Simulation summary

monolayer ZrSe2 supported by a polar CuBiP2Se6 monolayer, (√3×√3)R30° on (1×1), polar layer strained to fit, with ZrSe2 on its Cu-free face and its dipole pointing away from that face
functional: HSE06 on r2SCAN+rVV10 geometries
remark: not checked against measurements
Ev(ZrSe2) − Ev(polar layer): 0.157 eV
ZrSe2 VBM vs. vacuum below the polar layer: -5.858 eV
CB offset of ZrSe2 measured from the polar layer's CB edge: -0.835 eV
ZrSe2 CBM referenced to the vacuum level on the polar-layer side: -4.650 eV